Simulation summary

## cubic sodium metatantalate (Pm-3m, #221), +1.5% shear, axes [110] and [001]
vdW-DF-C09 results
hole mass (harmonic mean over directions): 1.587 m_e
energy relative to the unstrained cell: 0.711 meV/atom
shear stress: 1.227 GPa

## WS2, sheet, +3% biaxial strain in its plane
DFT (PBEsol) results
remark: without LO-TO splitting
highest zone-center phonon frequency: 423 cm-1

## B2 ScAl (Pm-3m), -1.5% biaxial strain in the (001) plane, other dimensions held
DFT (PBEsol) results
remark: without LO-TO splitting
highest zone-center phonon frequency: 305 cm-1

## NaYSe2 (R-3m, #166)
DFT (PBE) results
remark: without LO-TO splitting
highest zone-center phonon frequency: 213 cm-1

## perovskite SrTaNO2, +4.5% biaxial strain in (100), no Poisson relaxation
HSE06+D3(BJ) results
calculated smallest direct gap: 1.851 eV
experiment: unstrained SrTaNO2 (perovskite, I4/mcm): band gap 2.2 eV

## ordered K0.5Li0.5TaO3 (Cmmm, #65)
SevenNet-l3i5 (machine-learned potential) results
volume: 12.7 Å³/atom

## CdPbSSe (R3m, #160)
PW91 results
calculated smallest direct gap: 1.562 eV

## ordered InAs0.75Sb0.25 (Cm, #8)
DFT (PBEsol) results
shortest distance from As to its first shell of neighbours: 2.629 Å
longest distance from As to its first shell of neighbours: 2.682 Å

## ordered Mg0.5Zn0.5O (Cm, #8), Cm-ordered, unlike-pair fraction 44%
DFT (PBEsol) results
formation energy: -2.10 eV/atom

## CuAl (Fd-3m, #227)
DFT (PBEsol) results
lowest optical phonon at the zone centre (negative if imaginary): 127.9 cm⁻¹

## barium hydride iodide (P4/nmm, #129), +1.12% shear, axes [100] and [001]
DFT (PBE) results
mean electron effective mass: 0.59 m_e

## ordered Mg0.375Zn0.625O (P3m1, #156), P3m1-ordered, unlike-pair fraction 38%
DFT (PBEsol) results
formation energy: -1.92 eV/atom